## tetragonal intermetallic Ru2Co5Ni (P4/mmm, no. 123)
PBE results
magnetic moment per atom: 0.8 μB per atom

## VNiSb (F-43m)
r2SCAN results
magnetic moment per atom: 0.7 μB per atom

## LuScNi12P7 (P-6)
PBE results
magnetic moment per atom: 0.0 μB per atom

## hexagonal tungsten rhenium selenide (WReSe4) (P-6m2, no. 187)
SCAN results
magnetic moment per atom: 0.2 μB per atom

## BeCo2O3 (Imm2), -2% biaxial strain in the (001) plane
AM05 results
magnetic moment per atom: 0.0 μB per atom

## cubic cobalt lead carbide (Co3PbC) (Pm-3m, no. 221)
PBEsol results
magnetic moment per atom: 0.3 μB per atom

## tetragonal lanthanum scandium iron oxide (La2ScFeO6) (P4/mmm, no. 123)
LDA results
magnetic moment per atom: 0.2 μB per atom

## monoclinic intermetallic Co7Cu (C2/m, no. 12)
PBEsol results
magnetic moment per atom: 1.4 μB per atom